Simulation summary

| Crystal | Symmetry | Case | Method | Remark | Result |
|---|---|---|---|---|---|
| alpha-Al2O3 | R-3c | H on O's site, charge -2, 1 unpaired electron, H relaxed off the site, like an interstitial beside a vacancy, no free-carrier scattering, 1e20 defects/cm³ | HSE06 (partly with r2SCAN force constants) + T-matrix and Boltzmann transport | the same calculation in r2SCAN missed its lab check on dopants that give free carriers; the defect's scattering is probably a little low; leaves out scattering by the defect's spin or reorientation | lattice thermal conductivity perpendicular to the c axis at 300 K 24.5 W/m·K; phonon thermal conductivity parallel to the c-axis at T = 300 K 24.6 W/m·K |
| 4H-SiC | - | substitutional ruthenium on the silicon site, 4H phase, defect on the Si h site, charge state +1, 1 unpaired spin, without free-carrier scattering, orientationally averaged | r2SCAN + T-matrix and Boltzmann transport | this method missed its lab check on dopants that give free carriers; the defect's scattering is probably a little low; leaves out scattering by the defect's spin or reorientation; rough, as it's largely extrapolated to long waves; rough, as its electronic state depends on the k-points; sensitive to a small gap between the defect's levels | phononic thermal conductivity at 300 K with 1 × 10²¹ defects per cubic centimetre 61.1 W/m·K |
| wurtzite GaN | P63mc | Li on Ga's site, neutral, 2 unpaired electrons, averaged over directions | r2SCAN + T-matrix and Boltzmann transport | this method missed its lab check; leaves out scattering by the defect's spin or reorientation; the change in the bonds probably reaches beyond the atoms calculated; rough, as it's largely extrapolated to long waves; sensitive to a small gap between the defect's levels | phononic thermal conductivity at 300 K with 1 × 10²¹ defects per cubic centimetre 28.1 W/m·K |
| bixbyite In₂O₃ | Ia3̄, cubic | substitutional cobalt on the indium site, S₆-symmetry In site, charge +1, N↑ − N↓ = 1, free carriers not scattering phonons, 1e20 cm⁻³ defects | PBEsol (partly with r2SCAN force constants) + T-matrix and Boltzmann transport | the same calculation in r2SCAN missed its lab check on dopants that give free carriers; the defect's scattering is probably a little low; leaves out scattering by the defect's spin or reorientation; the change in the bonds probably reaches beyond the atoms calculated; sensitive to a small gap between the defect's levels | κ_lat at 300 K with the defect modeled as a pure force-constant perturbation 12.1 W/m·K |
| ZnInGaO₄ | R3m, rhombohedral | substitutional lead on the indium site, ordered model, q = +1, n_def = 1×10²⁰ cm⁻³, without phonon-carrier scattering | HSE06 (partly with r2SCAN force constants) + T-matrix and Boltzmann transport | the same calculation in r2SCAN missed its lab check on dopants that give free carriers; the defect's scattering is probably a little low; the real, disordered material conducts heat much less well | lattice thermal conductivity perpendicular to the c axis at 300 K 24.4 W/m·K; phonon thermal conductivity parallel to the c-axis at T = 300 K 16.0 W/m·K |